{"formula": "initially clean GaAs(110) after adsorption of 4.4 Br atoms per nm²", "case": "1.35 nm² cell", "xc": "r2SCAN+rVV10", "remark": "a rebuilt layer, which a real surface needn't reach; from a provisional projection", "mean ICOHP per Br-Ga bond, added Br with 1 Ga neighbors [eV]": -5.91, "⟨ICOBI⟩(Br–Ga), added Br, CN_Ga = 1": 0.89}
{"formula": "(101̄0) surface of GaN, capped with one OH per top-layer Ga and one H per top-layer N, in which 1.0 OH per nm² have been replaced by Br", "case": "0.99 nm² cell", "xc": "r2SCAN+rVV10", "remark": "from a provisional projection", "mean ICOHP per Br-Ga bond, added Br with 1 Ga neighbors [eV]": -6.10, "⟨ICOBI⟩(Br–Ga), added Br, CN_Ga = 1": 0.84}